formula	symmetry	case	functional	remark	result
amorphous In-Ga oxide (In:Ga = 2:1)	-	O atom (bonded to 4 In; 3.15 Å from the defect) at interstitial H (charge +1; as a hydroxyl; nearest metals Ga at 2.6 Å, In at 2.7 Å, In at 2.8 Å, In at 2.8 Å and Ga at 3.1 Å)	HSE06 on r2SCAN geometries	such values missed their lab check; a learned potential made the glass	oxygen-17 quadrupolar coupling C_Q 2.71 MHz
bilayer of ZrSSe (Se-Zr-S from the bottom) on GaSe sliding from AbbA BcA to AbbA CaB stacking	-	sites lettered from the bottom, anions in capitals, strained to a common lattice	optB86b-vdW	not checked against measurements	in-plane lattice constant 3.741 Å; change in the electrostatic potential rise from the vacuum below to the vacuum above 118.7 mV; switchable vertical polarization in 2D (half the absolute difference in areal dipole density between the two states) 0.526 pC/m
low-density amorphous InGaZnO₄ (4.75 g/cm³)	-	O atom (neighbours Zn at 1.85 Å (which has 3 O), Zn at 1.93 Å (4 O), In at 2.04 Å (4 O); 2.91 Å from the defect) at an O vacancy (charge 0; the missing O was bonded to 1 In and 1 Ga; nearest metals In at 1.6 Å, Ga at 1.6 Å, In at 3.2 Å, Zn at 3.6 Å and Ga at 3.8 Å), 1 eV broadening, energy scale calibrated to ZnO's measured peak	r2SCAN with a full core hole	such values missed their lab check; a learned potential made the glass	photon energy at which the O K-edge absorption cross section first reaches 0.25 Mb 531.97 eV; O K-edge XAS centroid (528–548 eV) 538.35 eV; O K-edge NEXAFS peak position (1st of 3) 534.2 eV; hν at the 2nd of 3 O K-edge absorption maxima 537.5 eV; E_peak (O K-edge absorption, peak 3 of 3) 543.5 eV
α-cristobalite SiO2(101) with 4.9 single silanols per nm²	-	band of the antisymmetric Si-C stretch of CH3 bonded to Si (mixed with the rock of CH3 bonded to Si; one mode per cell) at the reacting site before the step O-SiMe3* + ZnEt2 → O-ZnEt* + SiMe3Et (earlier: SiMe3(NMe2) binds at O-H and loses NMe2 as HNMe2), 1.6 nm² cell	PBEsol	not checked against measurements; less sure, as it couples to atoms that were held	infrared intensity per cell for polarization perpendicular to the surface 0.3 km/mol
antipolar orthorhombic (Pbca) Hf0.5Zr0.5O2 with Ca on 6.25% of the cation sites and compensating vacancies on 3.12% of the O sites	-	clamped to the polar phase's (111) plane at -2% biaxial strain, in its own lowest orientation, one quasi-random Hf15Zr15Ca2O62 cell	r2SCAN+rVV10	-	effective coordination number around O 3.4; mean O bond length 2.124 Å
the gas-phase dissociative ionization e⁻ + InMe2(NMe3) → InMe2 + NMe3⁺ + 2 e⁻	-	-	CCSD(T)//ωB97X-D3(BJ)	not checked against measurements	thermochemical reaction threshold ΔE(0 K) 8.58 eV
bare GaAs(110)	-	O atom (bonded to O, and to 2 Ga of the surface) of intact adsorbed O2, coverage 0.74 per nm²	r2SCAN ΔSCF on r2SCAN+rVV10 geometries	not checked against measurements; a bond of the surface opens; less sure, as electrons probably drifted into a level that the hole pulls down	O 1s CLS relative to O coordinated to 2 H in an isolated H₂O molecule -3.30 eV; final-state term of ΔBE(O 1s) vs. gas-phase H₂O (reference O bonded to 2 H) -5.35 eV
amorphous Ga-Zn oxide (Ga:Zn = 1:2)	-	O atom (bonded to 1 Ga and 3 Zn at 1.94 to 2.06 Å), defect-free, quenched sample 3	r2SCAN with semicore states	such values missed their lab check; a learned potential made the glass	oxygen-17 quadrupolar coupling C_Q -2.64 MHz
the gas-phase protolysis Sn(CH3O)(CH3)3 + CH3OH → Sn(CH3O)2(CH3)2 + CH4	-	-	ωB97X-D3(BJ)	-	distance between the newly bonded Sn and O atoms in the first product 1.97 Å; Mayer's bond order for the new tin-oxygen bond in the first-listed product 0.85; net atomic charge of Sn in the first product by Hirshfeld partitioning 0.66 e; H–C internuclear separation for the new bond in the second-listed product 1.10 Å; Mayer bond order of the new H-C bond in the second product 1.00
amorphous In-Ga-Zn-O (In:Ga:Zn = 1:4:1)	-	O atom (bonded to 1 In and 2 Ga; 3.34 Å from the defect) at interstitial H (charge -1; as H on metal; nearest metals Ga at 1.5 Å, Ga at 2.6 Å, Ga at 2.6 Å, In at 2.9 Å and Zn at 3.2 Å)	LAK on r2SCAN geometries	such values missed their lab check; a learned potential made the glass; usually not the lowest form at this charge; includes a lasting rearrangement of the glass	oxygen-17 quadrupolar coupling C_Q 3.33 MHz
diffusion of the Si self-interstitial along the (112)[1-10] symmetric tilt grain boundary in C11b MoSi2	-	-	r²SCAN	not checked against measurements	migration barrier in the easiest direction minus the bulk's, plus the segregation energy -3.25 eV
polar orthorhombic (Pca21) HfO₂ with In on 6.25% of the cation sites and compensating vacancies on 1.56% of the O sites	-	(111) film at 0% biaxial strain, one quasi-random Hf30In2O63 cell, lowest unconstrained path found for polarization reversal in 32 formula units	r²SCAN	not checked against measurements	polarization reversal barrier 55.5 meV per formula unit
adsorbate-free wurtzite-structure ZnO(101̄0)	-	ordered monolayer of the thiol C7H8S (R-SH → RS* + H*, R = benzyl, H* on a surface anion)	BEEF-vdW on rev-vdW-DF2 geometries	not checked against measurements; a small difference, which magnifies errors	differential reaction energy per molecule from 2.39 to 2.98 molecules/nm² (negative = favorable) -1.9 eV; differential reaction energy per molecule from 2.98 to 3.98 molecules/nm² (negative = favorable) -1.7 eV
pristine (0001) facet of hexagonal-phase La₂O₃	-	surface O atom (bonded to O and 4 La; 2.3 Å below the adsorbate-free surface's top heavy atom) beside reacted XeF2 (split into Xe (on La) and 2 × F (on La)), coverage 0.83 per nm²	PBEsol ΔSCF on r2SCAN+rVV10 geometries	its lab check passed, but had no case like this; the substrate's O line converged slowly; other products may be lower; a little less sure, as it converged slowly	XPS chemical shift of O 1s from the substrate component 2.88 eV
coherent, periodic (001) multilayer of perovskite-phase SrTiO₃ and SrHfO₃	-	1 and 3 cation planes in turn, stress-free, space group Pc, pseudocubic axes a ≤ b	PBEsol on r2SCAN+rVV10 geometries	this method missed its lab check	optical relative permittivity parallel to a 4.64; ε∞ (E ∥ b) 4.64; high-frequency dielectric constant along c 4.73
α-Al₂O₃	R3̄c	complex formed by Cl substituting for O and Si substituting for Al, charge -1, spin 1/2, about C1 symmetry, nucleus: Cl with 3 Al at 2.13 to 2.22 Å, part of the defect, 2.71 Å from the atom with the most spin	DD-PBE0 on HSE06 geometries	-	atomic spin population (Voronoi partitioning) 0.071 electrons
zinc-blende SiC	-	Er substituting for Si, neutral, 1 unpaired electron, 1e20 defects/cm³	r2SCAN + T-matrix and Boltzmann transport	this method missed its lab check; leaves out scattering by the defect's spin or reorientation; may not be converged in the phonon mesh	relative decrease in lattice thermal conductivity κL at 300 K 69 %; 300 K thermal resistivity rise due to defects 4.4 m K/kW
silver interfacial diffusion at the coincidence-lattice interface of Cu(111) against Ti(0001)	-	matched at 4:3 surface cells, rotated by 30°, Ti strained by -0.6% and -0.6%	r²SCAN	this method missed its lab check; an idealized interface; may depend on the cell's width	activation energy in the easiest direction minus the bulk value -0.41 eV; lowest grain-boundary diffusion activation energy relative to bulk, including the segregation energy -0.48 eV
monoclinic ZrO₂	-	Pd substituting for Zr, charge +2, spin 1, about C1 symmetry, nucleus: O with 3 Zr at 2.17 to 2.25 Å, 2.61 Å from the atom with the most spin	r2SCAN on HSE06 geometries	a lower, rearranged state exists	oxygen-17 quadrupole coupling constant (QCC) -11.8 MHz; atomic spin population (Voronoi partitioning) 0.727 electrons
the gas-phase reaction [Sr(OEt)2]2 → 2 Sr(OEt)2	-	-	a collision-limit estimate on ωB97M-V//PBE0-D3(BJ)	not checked against measurements	maximum possible log10 k∞ at 200 °C, k∞ in s⁻¹ -7.1; maximum possible log10 k∞ at 300 °C, k∞ in s⁻¹ -2.3; maximum possible log10 k∞ at 400 °C, k∞ in s⁻¹ 1.0
excess Ga atom in non-crystalline Cu₅₀Ta₅₀	-	relaxed from the largest voids, mean over sites	r²SCAN	this method missed its lab check; a learned potential made the glass; single hops understate the barrier to diffusion	single-hop diffusion barrier, easiest hop 0.90 eV
interstitial O in amorphous Ga-Zn oxide (Ga:Zn = 1:5)	-	mean over sites	HISS + transition-state theory with r2SCAN prefactors	a learned potential made the glass; not checked against measurements; it may sooner change its charge at most sites; a lower hop is often missed	log₁₀ of the minimum-barrier O–O bond-hopping rate to another pair of O (per s), charge 0, at 100 °C -11.7; log₁₀ of the minimum-barrier O–O bond-hopping rate to another pair of O (per s), charge 0, at 250 °C -4.6; log₁₀ of the minimum-barrier O–O bond-hopping rate to another pair of O (per s), charge 0, at 400 °C -0.6
monoclinic HfO₂	-	complex formed by La substituting for Hf and Nb substituting for Hf, charge -1, spin 1/2, about C1 symmetry, nucleus: Hf with 7 O at 2.06 to 2.26 Å, 3.42 Å from the atom with the most spin	PBEsol on HSE06 geometries	hardly checked against measurements for such a metal; the isotropic part lacks core polarization	isotropic component of the ¹⁷⁷Hf hyperfine tensor 9.80 MHz; dipolar ¹⁷⁷Hf hyperfine coupling constant T (A∥ = a_iso + 2T) 0.30 MHz
amorphous indium-gallium oxide (1:2 In:Ga)	-	O atom (bonded to 3 Ga; 3.18 Å from the defect) at an O vacancy (charge 0; the missing O was bonded to 2 In and 1 Ga; nearest metals Ga at 1.4 Å, In at 2.1 Å, In at 2.5 Å, Ga at 2.9 Å and Ga at 3.3 Å)	r²SCAN	such values missed their lab check; a learned potential made the glass	oxygen-17 quadrupolar coupling C_Q 5.85 MHz; EFG tensor asymmetry 0.11
Ti₂CN	I4₁/amd	Niᵢ diffusion, an ordered alloy	r²SCAN	-	QTAIM (Bader) net atomic charge of Ni at the saddle point 0.09 e; m_Ni at the TS 0 μB; defect relaxation volume in the saddle-point configuration 17.1 Å^3; minimum Ni-N distance at the transition state 1.76 Å; minimum Ni-C distance at the transition state 1.82 Å; minimum Ni-Ti distance at the transition state 1.94 Å
BCl₃ on unpassivated, bare Ru(101̄0)	-	coverage 1.09 per nm², reacted: split into BCl (on Ru) and 2 × Cl (on Ru), 2 B-Cl bonds opened	rev-vdW-DF2	the same calculation in r2SCAN+rVV10 missed its lab check; other products may be lower	adsorption energy of the reacted state relative to the gas-phase molecule (negative if exothermic) -3.99 eV
bare Ir(111)	-	band of the bend of CH bonded to two C and Ir (mixed with the C-C stretch of CH bonded to two C and Ir; bend of CH bonded to two C and Ru; the 3rd highest in wavenumber of 5 such; 2 modes per cell) at the reacting site after the step RuCp2 → Ru(C5H5)* + C5H5*, 1.0 nm² cell	rev-vdW-DF2	such values missed their lab check in r2SCAN+rVV10; the product may have lower forms	harmonic vibrational frequency (intensity-weighted average) 1033 cm⁻¹
Si nitride Si-N bond cleavage by HF₂⁻ (SiF₃-NHSiF₃ cluster, aqueous phase)	-	3 further explicit waters, etchant at 1 mol/L, associative path	ωB97M-V/SMD//B3LYP-D4	this method missed its lab check; the change with temperature is unreliable; ωB97M-V's Si-N barriers are far below those from measured etch rates	overall free-energy barrier ΔG‡ (80 °C, largest climb from the reactants or any earlier minimum) 36.8 kJ mol⁻¹; log10(k_Eyring/s⁻¹) per bond at 80 °C with 1 mol/L etchant 7.4
fluorinated MgO(111), with 13.1 F per nm²	-	top Mg atom (originally bonded to 3 O and 3 F) carrying 2 CH3 (the surface has 2 F fewer), 1.22 nm² cell	r2SCAN+rVV10	-	Bader partial charge on the magnesium atom 1.74 e; total ligand charge by Bader partitioning -1.62 e; Mg atom outward displacement 0.06 Å; shortest bond length between the Mg atom and the surface 2.00 Å; no. of Mg-surface bonds left 4
AlN in the flat-layer P6_3/mmc-type hexagonal structure (planarity imposed), with Zn on 4.17% and Sn on 4.17% of cation sites	-	stress-free, one quasi-random Al44Zn2Sn2N48 cell	HSE06 on r2SCAN+rVV10 geometries	this method missed its lab check	calculated energy band gap (counting any defect levels) 4.03 eV
amorphous In-Ga-Zn-O (In:Ga:Zn = 2:1:2)	-	O atom (bonded to 3 In and 1 Zn at 2.07 to 2.20 Å), defect-free, quenched sample 5	r2SCAN with semicore states	such values missed their lab check; a learned potential made the glass	oxygen-17 quadrupolar coupling C_Q -2.90 MHz
diffusion of the pair of substitutional Al and a vacancy on Si sites in bulk fluorite CoSi2	-	-	PBEsol	not checked against measurements	Em 1.85 eV